Task: estimate the RPBE result for Σ3 (111)[1-10] symmetric tilt grain-boundary diffusion of the substitutional W–vacancy pair, vacancy on Rh sites, in CsCl-type RhAl (remark: not checked against measurements).
Answer: energy of the defect at the boundary minus that of the same defect in bulk RhAl -0.73 eV